Q: What does r²SCAN+D3(BJ) give for monoclinic ZnSeCl (P21/m)?
A: The mean distance from the Se site to its 4 nearest neighbours is 2.551 Å.

Q: What does DFT-PBEsol give for monoclinic ordered Cd0.25Zn0.75Se (Pm)?
A: The mean distance from the Se site to its 4 nearest neighbours is 2.490 Å.